cubic GaAs (#216), (111)[11-2] shear superimposed on a constant hydrostatic tensile stress of 2 GPa, other stress components relaxed, stress and strain relative to the hydrostatic state; DFT-r2SCAN; volume strain εV under 42% applied shear strain: -4.1 %; volume strain εV under 45.5% applied shear strain: -5.0 %; volume strain εV under 49% applied shear strain: -6.0 %; volume strain εV under 52.5% applied shear strain: -7.0 %
Al on Ti's site in a stack of monoclinic ZrO2(010) between TiN(001) electrodes, in the electrode's outer plane at interface 1, at a site bonded to 5 N + 1 O, 9.2×10¹³ per cm²; DFT-PBEsol (remark: one site in one model; the oxide holds a little charge at the Fermi level; only its sign was checked against measurements); ΔSBH for electrons (positive = increase in effective work function): 0.01 eV
Cu at the Σ7 (0001) twist GB in hcp Ru, A = 1.33 nm² per solute; DFT-r2SCAN (remark: this method missed its lab check); energy change on moving the solute from a substitutional site in bulk Ru to the most stable segregation site: -0.58 eV
gaseous Fe(NO), name: nitrosyliron; ωB97M-V without VV10//ωB97X-D3(BJ) (remark: a ground state's spin is unsure; spin-contaminated); magnitude of the dipole moment: 0.87 D